DFT results

Calculations on the reaction [C3H4F3S]* + HfCl4 → Cl* + [C3H4F3S]HfCl3 at a full inhibitor layer of CF3C2H4SH (bound by CF3C2H4SH + OH* → C3H4SF3* + H2O; 3.3 per nm²) on amorphous HfO2 film surface with an areal OH density of 6.7/nm² (lateral cell area 1.19 nm², under 10 Pa of gas) with transition-state theory on rev-vdW-DF2//r2SCAN+rVV10 (remark: not checked against measurements; from a constrained structure, not a true saddle; one patch of a glass that a learned potential made; the constraint may raise the top; the products lie above the transition state; with estimated vibrations) yield a log10 of the surface reaction rate constant relative to the adsorbed state, k in s⁻¹, T = 250 °C of 5.5.